According to RPBE//rev-vdW-DF2, the reaction AlClI2* → AlClI* + I* on Al-terminated θ-CuAl2(001) (remark: this method puts whole depositions too far uphill) has a reaction energy (each species adsorbed separately) of 0.05 eV. According to r2SCAN+rVV10, the reaction Ge2H6 → GeH3* + GeH3* on clean Ge(100)-p(2×2) with buckled dimers (1.28 nm² surface unit cell) (remark: not checked against measurements; other bonds change too) has a reaction energy (from the separated reactants to the adsorbed products) of -0.50 eV. At the rev-vdW-DF2 level, the decomposition of surface-bound CH$_{3}$N to surface-bound CH$_{3}$ and nitrogen adatom on Mo(321) (remark: not checked against measurements) shows a reaction energy (each species adsorbed separately) of -0.67 eV. According to HSE06-D3(BJ)//r2SCAN+rVV10, the reaction O-H* + HfCpCl3 → O-HfCl3* + CpH (HfCpCl3 = trichloro(cyclopentadienyl)hafnium) on amorphous TiO$_{2}$ surface bearing 4.1 OH groups per nm² (1.46 nm² surface unit cell) (remark: not checked against measurements; one patch of a glass that a learned potential made) has a reaction energy (from the separated reactants to the adsorbed products) of -1.30 eV, a reaction energy (from the separated reactants to the separated products) of -0.68 eV and a desorption energy of the gaseous product of 0.62 eV. According to optB88-vdW//r2SCAN+rVV10, the reaction MoCl5 → MoCl4* + Cl* at a full inhibitor layer of (dimethylamino)trimethylsilane (bound by SiMe3(NMe2) + H* → SiC3H9* + C2H7N; 2.5 per nm²) on disordered RuO$_{2}$ on Ru(0001) with an OH density of 3.8 nm⁻² (ruthenium native-oxide model) (1.57 nm² surface unit cell) (remark: not checked against measurements; its electronic state is in doubt; one patch of a glass that a learned potential made) has a reaction energy (from the separated reactants to the adsorbed products) of -0.39 eV. According to rev-vdW-DF2, the reaction Rh(Cp)* + O* → Rh* + cyclo[CH(O)CHCHCHCH]* on Rh(211) (remark: this method puts whole depositions too far uphill) has a reaction energy (each species adsorbed separately) of 1.03 eV. At the optB88-vdW//r2SCAN+rVV10 level, the reaction [C2H3O2]* + Mo(PhEt)2 → [C2H3O2]Mo(PhEt)* + PhEt (Mo(PhEt)2 = bis(ethylbenzene)molybdenum) at a full inhibitor layer of acetic acid (bound by AcOH + OH* → C2H3O2* + H2O; 3.4 per nm²) on amorphous SiO$_{2}$ surface bearing 4.1 OH groups per nm² (1.45 nm² surface unit cell) (remark: not checked against measurements; one patch of a glass that a learned potential made; the separated products may be too high; the slab has a lower form) shows a reaction energy (from the separated reactants to the separated products) of 0.73 eV. According to r2SCAN+rVV10//rev-vdW-DF2, CNH$_{2}$* dissociation into NH$_{2}$* and C* on the Si-terminated TaSi$_{2}$(10-12) surface (remark: not checked against measurements; the surface itself rearranges) has a reaction energy (each species adsorbed separately) of -0.60 eV. At the RPBE//rev-vdW-DF2 level, the decomposition of surface-bound CCHCHCHCCHC to surface-bound CCHCCHCHCC and hydrogen adatom on Ru(10-11) (remark: not checked against measurements) shows a reaction energy (each species adsorbed separately) of 0.16 eV. According to rev-vdW-DF2//r2SCAN+rVV10, the etch step *AlCl2 + *Cl → AlCl3(g) (the Al is an adatom, and takes Cl from the terrace) on Cl-covered NiAl(110) (1.1 Cl/nm² on the terrace) (surface unit cell of 0.92 nm²) (remark: not checked against measurements) has a reaction energy (to the separated products) of 1.44 eV, a reaction energy (to the adsorbed products, before desorption) of 0.04 eV, a desorption energy of the gaseous product of 1.41 eV, a reaction energy (to the adsorbed product in its lowest form found) of -0.22 eV and a desorption energy of the gaseous product (from its lowest adsorbed form found) of 1.67 eV. At the optB88-vdW//rev-vdW-DF2 level, the surface step CCHCHO* + O* → CCHCO* + OH* on the (111) face of copper (remark: not checked against measurements) shows a reaction energy (each species adsorbed separately) of 0.29 eV. According to RPBE//r2SCAN+rVV10, the reaction H* + H* → H2(g) (recombinative desorption) at two neighbouring top atoms (C-H and C-H) on hydrogen-covered 4H-SiC(000-1) (surface cell area 0.98 nm²) (remark: not checked against measurements; its electronic state is in doubt) has a reaction energy (to the adsorbed products, before desorption) of 3.96 eV and a desorption energy of the gaseous product of -0.03 eV.